Computed values

a learned potential, which relaxed it where DFT didn't predicts that LiSc₂SbO₆ in P-1, no. 2 has a volume V from ML-potential-only geometry optimization of 11.04 Å³ per atom, a ΔEf (MLIP-only relaxation) of -2.908 eV per atom and a ML-predicted energy above hull at the ML-relaxed geometry of 59 meV/atom.
r²SCAN predicts that GdYZr₃N₅ in Cm, no. 8 has an E_f of -1.92 eV per atom.
r2SCAN+rVV10 gives CsBaAuGe₄ in P2₁/m, no. 11 an E_f of -0.40 eV per atom.
r2SCAN+U gives NaTiCl₅ in P1, no. 1 (no spin) a mean atomic volume of 30.9 Å³ per atom.
r²SCAN gives Sm₇Rh₃ in P6₃mc, no. 186 (remark: 4f moments left out; the magnetic order is undecided) a maximum local magnetic moment of 0.05 μB, a magnetization of 0.02 T and a modulus of the electron spin polarization P(EF) of 11 %.
r²SCAN predicts that Ti₂GeC MAX phase in P6₃/mmc, no. 194 has a bulk elastic modulus of 167 GPa. In the lab, Ti2GeC (P63/mmc) shows a bulk modulus of 211 GPa (298 K, compression).
HSE predicts that CsB₂F₇ in Cm, no. 8 has a calculated Eg (direct) of 9.98 eV, a density of 2.59 g/cc and an energy relative to the most stable decomposition products of -3 meV/atom.
r2SCAN with spin-orbit coupling in second variation gives MnF2 in Pbcn an orbital contribution μL to the moment of the most magnetic atom in r²SCAN of 0.000 μB.
HSEsol gives Fr₂KSbCl₆ in Fm-3m, no. 225 an E_f of -1.66 eV per atom.
r²SCAN gives LuPa₂Sc₂Pt₅ in Cmcm, no. 63 an E_f of -1.20 eV per atom.
r²SCAN gives LaNi₄Zn in P-6m2, no. 187 a shear modulus μ of 54 GPa and a Young's modulus E of 144 GPa.
r2SCAN+U predicts that FeWCl5 in C2/m has a magnetization M of 0.00 Bohr magnetons per atom.